{"compound": "La4PdPt3Si4", "space_group": "P1", "system": "ordered P1 structure", "method": "GGA-PBEsol", "heat of formation [eV per atom]": -1.1}
{"compound": "BaAg2GeS3Se", "space_group": "P21", "system": "-3% biaxial strain in the (100) plane, other dimensions held", "method": "HSE06 hybrid DFT", "theoretical direct band gap [eV]": 1.565, "strain energy [meV/atom]": 15.76, "⟨σ∥⟩ (tension positive) [GPa]": -3.500}
{"compound": "BaYb2NiO5", "space_group": "Immm", "system": "+1.5% [001] uniaxial strain", "method": "HSE06 hybrid DFT", "remark": "4f levels left out", "theoretical band gap Eg [eV]": 3.4}
{"compound": "GdCuF6", "space_group": "R-3m", "system": "fixed LaCuF6 cell", "method": "r2SCAN meta-GGA", "highest spin magnetic moment among all atomic sites [μB]": 6.761}
{"compound": "ScPS2Se2", "space_group": "P1", "method": "GGA-PBEsol", "electron effective mass m* [m0]": 0.82}
{"compound": "InAl4N2P3", "space_group": "R3m", "system": "+2% equibiaxial strain in (0001), other strain components zero", "method": "B1WC", "theoretical band gap Eg [eV]": 0.7}
{"compound": "Cu2AlBSe4", "space_group": "Ama2", "method": "PBEsol0", "theoretical direct band gap [eV]": 1.650}
{"compound": "SrCdGe2As4", "space_group": "P1", "method": "HSE06 hybrid DFT", "remark": "doubtful: it includes the strain energy of another functional's geometry", "heat of formation [eV per atom]": -0.3}
{"compound": "SrLaRu2Ge2", "space_group": "P4mm", "system": "+4.5% shear strain between [100] and [001]", "method": "MACE-MPA-0 (machine-learned potential)", "strain energy [meV/atom]": 3.808, "shear stress σs [GPa]": 1.167}
{"compound": "Mn2N", "space_group": "Pnnm", "method": "GGA-PBEsol", "density of states within about 0.2 eV of the Fermi energy [states/eV per atom]": 0.786, "spin polarization around the Fermi energy [%]": 5.30, "highest spin magnetic moment among all atomic sites [μB]": 1.640, "experiment": "Mn2N (orthorhombic, Pbcn): ordered moment = 1.6 μB (for Mn, 120 K)"}
{"compound": "TaV2N3", "space_group": "R32", "method": "SCAN", "density of states within about 0.2 eV of the Fermi energy [states/eV per atom]": 0.081}
{"compound": "Mn3Co4", "space_group": "I4/mmm", "method": "GGA-PBEsol", "V/N [Å³/atom]": 11}
{"compound": "Ni3Ge", "space_group": "P63/mmc", "method": "GGA-PBEsol", "density of states within about 0.2 eV of the Fermi energy [states/eV per atom]": 0.665}
{"compound": "PbZnSSe", "space_group": "R-3m", "method": "SCAN+rVV10", "remark": "doubtful: it includes the strain energy of another functional's geometry", "heat of formation [eV per atom]": -0.5}
{"compound": "Cu2MnHfS4", "space_group": "I-42m", "system": "(010) in-plane biaxial strain of +2%", "method": "PBEsol+DMFT", "theoretical band gap Eg [eV]": 1.7}
{"compound": "AlTe", "space_group": "C2/m", "method": "r2SCAN+D3(BJ)", "harmonic average of the effective mass of holes over crystal directions [m0]": 0.541}